First-principles data

With DFT (PBEsol), we obtain for a Ga substitutional on Fe in HFeO2 (Pmn21) (1 out of 8) a cell parameter a of 2.804 Å, a cell parameter along the b axis of 4.206 Å, a unit-cell parameter c of 4.717 Å and an average bond length at the dopant site (6 nearest neighbors) of 1.968 Å.
Calculations on a neutral S vacancy (site 2 of 2) in Pt5S2Se8 (P1) (30-atom cell, from the pure elements) with rev-vdW-DF2 (remark: doubtful: it includes the strain energy of another functional's geometry) yield an E_form of 2.16 eV.